Zr6RhAs2 (P31m), neutral N interstitial, 27-atom cell, from the pure elements by DFT-r2SCAN → formation energy -1.7 eV
TiSn3SSe7 (Pm), Sb substituting for Se (site 3 of 7), 1 in 14 by PET-OMat-S+D3(BJ) (machine-learned potential) (remark: doubtful: a label or description may not fit the structure that was computed) → substitution energy 0.9 eV
tetragonal Ni₂CoV₃ (110) (P4/mmm), d_slab = 8.9 Å by HISS → work function 4.2 eV
monoclinic Sn₂Au₂Pd (001) (C2/c), d_slab = 13.1 Å by HISS (remark: doubtful: it includes the strain energy of another functional's geometry) → surface energy 0.9 J/m²